First-principles data

Formula & Case & Theory & Remark & Quadrupole coupling C_Q of ¹⁷O [MHz] \\
\hline
low-density a-InGaZnO$_4$ model with ρ = 5.53 g·cm⁻³ & O atom (bonded to 2 In and 1 Ga at 1.86 to 2.10 Å) (the lower in coupling of 2 such), pristine, quenched model 7 & HSE06 on r²SCAN geometries & such values missed their lab check; a learned potential made the glass & 5.00 \\